- HfMgN2 [#141]: MPB, on r2SCAN with the gap of HSE06 minimum waveguide pitch (two guides, λ = 1310 nm) 1266 nm
- CdI2-type germanium diiodide: MPB, on r2SCAN with the gap of HSE06 minimum waveguide pitch (two guides, λ = 1310 nm) 1067 nm
- ordered CuGa0.5Al0.5SeS [#5]: MPB, on r2SCAN with the gap of HSE06 minimum waveguide pitch (two guides, λ = 1310 nm) 1309 nm
- Ba2Cu2S3 [C2/m]: MPB, on r2SCAN with the gap of HSE06 minimum waveguide pitch (two guides, λ = 1310 nm) 1335 nm
- BaCuS3Sc [#63]: MPB, on r2SCAN with the gap of HSE06 minimum waveguide pitch (two guides, λ = 1310 nm) 1294 nm
- Sc2SnTe4 [Pnma]: MPB, on r2SCAN with the gap of HSE06 minimum waveguide pitch (two guides, λ = 1310 nm) 799 nm
- AgAl2CuSe4 [#121]: MPB, on r2SCAN with the gap of HSE06 minimum waveguide pitch (two guides, λ = 1310 nm) 1363 nm